Calculated properties

HSE run on Mg-Ti compound MgTi (No. 129), (101) surface plane, 8.2 Å thick film finished: work function = 3.65 eV
LDA+SOC run on neptunium monoselenide (NpSe) (No. 225), (110) surface plane, 10.1 Å thick film finished: work function = 3.12 eV
r²SCAN run on As2In5N3 (No. 166), (11-20) surface plane, 6.9 Å thick film finished: work function = 4.62 eV
GGA-PBEsol run on Sc-Hf-Ni compound ScHfNi, (001) film, ca. 8 Å thick, in the ordered crystal's own setting, outermost Sc sites occupied by Ti finished: work function = 3.69 eV
GGA-PBEsol run on MgScCu2 (Fm-3m), (110) surface, 4.5 Å film finished: work function = 3.63 eV
HSE run on RhCu (I41/amd), (110) surface, 11.7 Å film finished: work function = 4.60 eV
PBEsol+SOC run on Fe-Rh-Al compound FeRh2Al3 (No. 123), (110) surface plane, 4.1 Å thick film finished: work function = 4.70 eV
GGA-PBEsol run on HfS2Te2Zr, neutral missing Te atom (V_Te) in a sheet, 36 atoms/cell (remark: doubtful) finished: work function = 4.92 eV
DFT-LDA run on Pd8Cu, (110) film, about 12 Å thick ({100} on the underlying cubic axes), with Au for the outermost Pd finished: work function = 5.60 eV
GGA-PBEsol run on Ca-Mg-Cu compound CaMgCu (No. 189), (10-10) surface plane, 13.0 Å thick film finished: work function = 2.93 eV
DFT-LDA run on Hf2NiGe2 (hafnium nickel germanide) (No. 12), (001) surface plane, 8.5 Å thick film finished: work function = 3.93 eV
HSE run on Hf4TiC5, (100) film, about 7 Å thick ({310} on the underlying cubic axes), with B for the outermost C finished: work function = 3.97 eV
rVV10 run on NbCo2Te3 (niobium cobalt telluride) (No. 11), sheet, 2 monolayers finished: work function = 4.58 eV
HSE run on Ti-Pt compound TiPt3, (100) film, ~8 Å thick (remark: doubtful: this k-mesh is coarse for a metal) finished: work function = 4.75 eV
GGA-PBEsol run on W-Ag compound W5Ag3 (No. 71), (100) surface plane, 5.0 Å thick film (remark: doubtful: the cell's symmetry or starting geometry may have kept it from a lower structure) finished: work function = 4.20 eV
HSE run on HfTaC2 (P4/nmm), (001) surface, 9.0 Å film finished: work function = 3.27 eV